Computed values

* solid In(C8H13O3)3 (C8H13O3 has SMILES CC([O-])=CC(=O)OC(C)(C)C), molecular crystal, space group P21/c, Z = 4 in the primitive cell, hypothetical structure based on the Fe analogue: r²SCAN+rVV10//rev-vdW-DF2 (remark: the same calculation in rev-vdW-DF2 missed its lab check on differences between like compounds) static sublimation energy (no vibrations) 167.8 kJ/mol, sublimation enthalpy at 298 K (estimated as the static energy minus 2RT) 162.9 kJ/mol
* solid Sr(C13H23)2(thf) (C13H23 has SMILES C=C(C=C([CH2-])C(C)(C)C)C(C)(C)C), molecular crystal, space group P-1, 4 formula units per primitive cell: rev-vdW-DF2 (remark: this method missed its lab check on differences between like compounds; this functional's sublimation energies depend on the pseudopotentials) static sublimation energy (no vibrations) 168.8 kJ/mol, sublimation enthalpy at 298 K (estimated as the static energy minus 2RT) 163.9 kJ/mol, energy to separate the crystal into unrelaxed molecules 185.7 kJ/mol, energy change of a free molecule on relaxing from its shape in the crystal -16.9 kJ/mol
* sublimation Ho(O2CtBu)3(s) → Ho(O2CtBu)3(g), chain structure, space group P63/m, an ordered model of a disordered crystal: r²SCAN-D4//rev-vdW-DF2 (remark: the same calculation in rev-vdW-DF2 missed its lab check on differences between like compounds; the volume may be wrong, to judge by measurements) static sublimation energy (no vibrations) 253.3 kJ/mol, sublimation enthalpy at 298 K 247.0 kJ/mol, D4 dispersion part of the static sublimation energy 82.7 kJ/mol
* solid Cr(C5H5)(allyl)(CO)2, molecular solid, space group P21/c, 8 f.u. per primitive cell, ordered approximation to the disordered crystal: r²SCAN+rVV10//rev-vdW-DF2 (remark: the same calculation in rev-vdW-DF2 missed its lab check on differences between like compounds) static sublimation energy (no vibrations) 98.3 kJ/mol, sublimation enthalpy at 298 K 92.5 kJ/mol
* solid Gd(bipy)(hfac)3, hypothetical molecular solid isotypic with the terbium analogue, ordered approximant of a disordered crystal, P1̄, Z(primitive) = 4: r²SCAN-D4//rev-vdW-DF2 (remark: the same calculation in rev-vdW-DF2 missed its lab check on differences between like compounds) static sublimation energy (no vibrations) 163.0 kJ/mol, sublimation enthalpy at 298 K (estimated as the static energy minus 2RT) 158.0 kJ/mol, D4 dispersion part of the static sublimation energy 105.6 kJ/mol
* sublimation Ti2(C11H17)2F6(s) → Ti2(C11H17)2F6(g) (C11H17 has SMILES CCc1c(C)c(C)[c-](C)c1C), 8 formula units per primitive cell of the P21/c molecular crystal: PBE0-D4//rev-vdW-DF2 (remark: the same calculation in rev-vdW-DF2 missed its lab check on differences between like compounds) static sublimation energy (no vibrations) 129.2 kJ/mol, sublimation enthalpy at 298 K (estimated as the static energy minus 2RT) 124.3 kJ/mol, D4 dispersion part of the static sublimation energy 134.0 kJ/mol